DFT results

Task: estimate the optB88-vdW//r2SCAN+rVV10 result for the reaction [C2F3O2]* + Ru(EtCp)2 → EtCp* + [C2F3O2]Ru(EtCp) (Ru(EtCp)2 = bis(ethylcyclopentadienyl)ruthenium) at a full inhibitor layer of CF3COOH (bound by CF3COOH + OH* → C2O2F3* + H2O; 3.4 per nm²) on a-SiO2 (4.1 OH/nm²) (1.45 nm² cell) (remark: not checked against measurements; from a constrained structure, not a true saddle; one patch of a glass that a learned potential made; the slab has a lower form).
Answer: apparent activation energy relative to the separated reactants 2.17 eV

Q: What does r2SCAN+rVV10 give for the reaction RuO4 → RuO4* (between the inhibitors) at a full inhibitor layer of ethanethiol (bound by EtSH → C2H5S* + ½ H2; 6.3 per nm²) on clean Ru(0001) (1.57 nm² cell) (remark: not checked against measurements; the inhibitors move aside, over an unknown barrier; the top may be a constrained point on the way into the layer)?
A: The apparent activation energy relative to the separated reactants is -0.44 eV.

Q: What does optB88-vdW//r2SCAN+rVV10 give for the reaction GeCl4 → GeCl3* + Cl* on a-Al2O3 (7.2 OH/nm²) (1.11 nm² cell) (remark: r2SCAN+rVV10 missed its lab check on barriers; a lower path may exist; one patch of a glass that a learned potential made; the saddle may be that of another motion; the slab has a lower form)?
A: The apparent activation energy relative to the separated reactants is -0.04 eV.

Task: estimate the optB88-vdW//r2SCAN+rVV10 result for the reaction MoCp2H2 → MoH(C5H5)2* + H* (MoCp2H2 = bis(cyclopentadienyl)dihydridomolybdenum) at a full inhibitor layer of aniline (bound by aniline → C6H6N* + ½ H2; 2.0 per nm²), less one molecule per cell, on clean W(110) (1.48 nm² cell) (remark: not checked against measurements; an unconfirmed saddle).
Answer: apparent activation energy relative to the separated reactants -3.88 eV, activation energy E_a referenced to the adsorbed state 0.03 eV and shift of the transition-state energy by the inhibitor, inhibited less uninhibited surface, each at its best site 0.38 eV